First-principles data

[r²SCAN] monoclinic ZrSc5C4 (space group C2/m, No. 12), (401) surface plane: surface energy σ = 1.47 J m-2
[r2SCAN+rVV10] tetragonal SnZn2SiAs4 (space group I-42m, No. 121): ρ_calc = 5.22 g/cm3, energy relative to competing phases = 13 meV per atom, atomization energy per atom = 3.22 eV/atom
[r²SCAN] CaGa2O4 (space group Fd-3m): formation energy = -2.37 eV/atom
[r²SCAN] tetragonal AlPtSi (space group P42/mmc, No. 131), (100) surface plane: surface energy σ = 1.46 J m-2
[r²SCAN] monoclinic Rb2HfO4 (space group C2/c, No. 15): self-trapping energy of the hole polaron = 1.38 eV, self-trapped hole (STH) level above E_v = 2.87 eV, depth of the self-trapped hole level on O = 2.87 eV
[PBEsol] rhombohedral In3ScS6 (space group R3, No. 146): compression modulus = 82 GPa
[HSE06+D3] tetragonal Al2CuAgTe4 (space group I-4, No. 82): theoretical minimum direct band gap = 2.33 eV, theoretical band gap with SOC = 2.12 eV, ρ_calc = 5.51 g/cm3, energy relative to competing phases = 6 meV per atom
[HSEsol] tetragonal SrSiP2 (space group I-42d, No. 122): theoretical E_gap = 1.75 eV
[r²SCAN] orthorhombic Ti2Zr2N3 (space group Cmmm, No. 65): magnetic moment = 0.00 μB per atom
[DD-RSH-CAM with spin-orbit coupling] rhombohedral WMg3O6 (space group R-3, No. 148): theoretical E_gap = 6.24 eV
[r2SCAN+U] tetragonal MoAu4O5 (space group I-4, No. 82): shear modulus G = 6 GPa, modulus of elasticity = 16 GPa
[r²SCAN] orthorhombic Al39Ti19Zr2 (space group Pmm2, No. 25): formation energy = -0.46 eV/atom
[r²SCAN] orthorhombic MoSi2CN3 (space group Pnma, No. 62): average volume per atom = 10.7 Å³ per atom
[HSE06] orthorhombic MgCa3Te4 (space group Cmmm, No. 65): theoretical minimum direct band gap = 2.45 eV
[r²SCAN] tetragonal MoTi2Si2 (space group P4/mbm, No. 127): compression modulus = 182 GPa
[PBEsol] monoclinic Hf2HgBBi2 (space group C2/m, No. 12): shear modulus G = 19 GPa, modulus of elasticity = 51 GPa